Computed values

When WO3 (tungsten trioxide) in Cmcm (-1% uniaxial deformation along [100]) is calculated with DFT-PBE, the lowest Γ-point phonon frequency excluding acoustic modes (imaginary reported as negative) is 67.32 cm-1.